Q: What does HSE06-D3(BJ)//r²SCAN+rVV10 give for the reaction HfCl4* → HfCl4(g) at the added Hf atom (originally bonded to 6 F) on (100) HfF4 with one additional HfF4 unit (1.52 nm² surface cell) (remark: not checked against measurements; a state may be metastable)?
A: The energy required for desorption of the etch product is 1.41 eV.

Q: What does r²SCAN+rVV10 give for the reaction Ga(HCOO)3* → Ga vacancy + Ga(HCOO)3(g) at a top Ga atom (originally bonded to 3 F and 2 O) on (010) surface of fluorinated β-Ga2O3, 11.6 F atoms/nm² (1.37 nm² surface cell) (remark: not checked against measurements; a state may be metastable; the surface is metastable, as it has a lower form)?
A: The energy required for desorption of the etch product is 5.72 eV.

Q: What does rev-vdW-DF2//r²SCAN+rVV10 give for the reaction Hf(acac)3* + F* → Hf vacancy + HfF(acac)3(g) at a top Hf atom (originally bonded to 5 F and 1 O) on amorphous HfO2 with 6.7 F/nm² (1.19 nm² surface cell) (remark: not checked against measurements; a state may be metastable; crowded by its periodic images; one patch of a glass that a learned potential made; the surface is metastable, as it has a lower form)?
A: The energy required for desorption of the etch product is 3.67 eV.

Task: estimate the r²SCAN+rVV10 result for the reaction Mg(py)2* + 2 Cl* → Mg vacancy + MgCl2(py)2(g) (py = pyridine) at a top Mg atom (originally bonded to 5 Cl) on (10-14) MgCl2 (1.56 nm² surface cell) (remark: not checked against measurements; a state may be metastable).
Answer: energy required for desorption of the etch product 2.17 eV